{"formula": "Sr₆CaSn(BO₃)₆", "sg": "R3̄", "xc": "r²SCAN", "mean force-constant self-term for Sr [N/m]": 114, "mean force-constant self-term for Ca [N/m]": 139, "mean force-constant self-term for Sn [N/m]": 466, "mean force-constant self-term for B [N/m]": 616, "mean force-constant self-term for O [N/m]": 304}